r2SCAN gives the K$_\text{i}$[0] defect in K$_2$NiBr$_5$ in I4mm (32 atoms per supercell) a total magnetic moment per cell of 5 μ_B and a maximum site-projected spin moment of 1.526 μ_B. r2SCAN+SOC predicts that an ultrathin sheet of ordered GaTe$_{0.5}$S$_{0.5}$ has a CBM depth below vacuum of 4.06 eV. PBEsol gives the Ga$_\text{In}$[0] defect (2-fold site) in In$_2$Ga$_6$N$_7$Sb in Pm (32 atoms per supercell) a mean outward displacement of first-shell atoms from the defect site of -0.090 Å and a max. displacement of host atoms of 0.130 Å. WC predicts that Ba2LaTi2O7 in I4/mmm has a N(E) within ~0.4 eV of E$_F$ of 0.295 states/eV per atom.